Computed values

Within r²SCAN+rVV10, a short-circuited metal-insulator-metal stack (metal: Mo(110), insulator: wurtzite Al$_{0.67}$Sc$_{0.33}$N(0001)) (8 cation planes thick, ordered alloy with zigzag chains of the rarer cation, bcc Mo strained to fit the film, single domain, with Ti in place of the metal of the electrode's first plane at its top interface, polarized toward the top interface, at the interface that the polarization points toward) (remark: not checked against measurements; an interface reacted) is found to have an interfacial N–Ti contact density (N in the film, Ti in the electrode) of 12.1 per nm², a closest N(film)···Ti(electrode) contact of 1.96 Å, a mean separation of film N and electrode Ti atoms in contact across the interface of 2.11 Å, an interfacial N–Mo contact density (N in the film, Mo in the electrode) of 1.2 per nm², a closest N(film)···Mo(electrode) contact of 2.26 Å and a mean separation of film N and electrode Mo atoms in contact across the interface of 2.26 Å.